4H-SiC in P63mc, Be on C's site, 4H polytype, charge +3, spin 1/2, on the quasi-cubic site of C, about C1 symmetry, nucleus: Si with 3 C at 1.82 to 1.89 Å and 1 Be at 2.24 Å, 3.4 Å from the atom with the most spin
functional: HSE
remark: the isotropic part lacks core polarization
Fermi-contact hyperfine coupling a for silicon-29: -105 MHz
axial spin-dipolar term b of the ²⁹Si A-tensor (A∥ = a_iso + 2b): -25.5 MHz